Simulation summary

| formula | space group | case | theory | result |
|---|---|---|---|---|
| GaAlP2 | R3m | +2.4% shear strain between [0001] and [1-100] | GFN1-xTB (tight binding) | strain energy per atom 1.245 meV atom⁻¹; stress in shear 0.717 GPa |
| HfWN | No. 157 | biaxial ε∥ = +1.6%, (11-20) plane | SevenNet-0 (machine-learned potential) | strain energy per atom 6.684 meV atom⁻¹; average in-plane normal stress (+ tensile, − compressive) 4.792 GPa |
| RbTlBi2O4 | No. 5 | +2% axial strain in the [100] direction | PBE | strain energy per atom 0.705 meV atom⁻¹; σ (uniaxial, tension positive) 0.465 GPa |
| MgCu2Se2 | No. 115 | +1% axial strain in the [100] direction | rSCAN | strain energy per atom 0.415 meV atom⁻¹; σ (uniaxial, tension positive) 0.592 GPa |